Calculations on Ti2Ir2RhPt3 (space group Fmmm, no. 69) with HSE06 hybrid DFT yield a density of states within about 0.4 eV of the Fermi energy of 0.385 states/eV per atom, a Hill shear modulus of 173.3 GPa, an E_Hill of 434.3 GPa, an ω_max(Γ) of the simulation cell of 247.3 cm^-1, a TiIrPt2–TiIrRh2 mixing energy (P4/mmm endmembers as reference) of -25.60 meV per atom and a ν_VRH of 0.253.
Calculations on Zr8Ni3Ge (space group P422, no. 89) (fixed Zr8Si3Ge cell) with r2SCAN meta-GGA yield a density of states within about 0.4 eV of the Fermi energy of 1.218 states/eV per atom.